Calculated properties

Nb4N5 (I4/m) was studied in r²SCAN, where its color coordinate L* equals 82, its CIELAB a* equals -1, its b* (CIELAB color) equals 20 and its metric chroma C*ab equals 20.
Sc6Sn2CO (#225) was studied in r²SCAN, where its occupation n_2p per C atom equals 3.5, its C 2p-band center vs. EF (occupied states) equals -3.28 eV, its occupation n_2p per O atom equals 5.0 and its O 2p-band center vs. EF (occupied states) equals -6.88 eV.